Computed values

diamond cubic silicon (Fd-3m), substitutional Fe atom, charge +1, spin 3/2, about Cs symmetry, nucleus: Si with 4 Si at 2.32 to 2.36 Å, 3.95 Å from the atom with the most spin, mean of 2 alike by hybrid DFT (HSE06) (remark: not fully relaxed; may be spin-contaminated; not a gapped ground state in this method; sensitive to the k-mesh) -> local spin population from Voronoi analysis 0.014 electrons, s-orbital spin population in the atom's PAW sphere 0.001 electrons, site-projected net spin of p character (PAW sphere) 0.007 electrons
3C-silicon carbide (F-43m), pair made of the C vacancy and the C vacancy, 3C polytype, charge +1, spin 1/2, about Cs symmetry, nucleus: Si with 4 C at 1.88 to 1.90 Å, 3.06 Å from the atom with the most spin, mean of 2 alike by PBEsol on HSE06 geometries -> local spin population from Voronoi analysis 0.009 electrons
monoclinic hafnium oxide, W interstitial, charge +1, spin 1/2, about C1 symmetry, nucleus: Hf with 7 O at 2.04 to 2.26 Å, 4.94 Å from the atom with the most spin by DD-PBE0 on HSE06 geometries -> local spin population from Voronoi analysis 0.007 electrons